missing In atom near the Al<sub>2</sub>O<sub>3</sub>/InP(001) interface, In-terminated on the InP side, 9.4 Å into the InP from interface 2, the lower cation-terminated (001) face of InP against Al2O3, at a site bonded to 4 P by r2SCAN meta-GGA (remark: one site in one model; a metastable level in HSE06; the same calculation in HSE06 missed its lab check) → energy of the -2/-3 transition level relative to the valence-band edge of InP 0.77 eV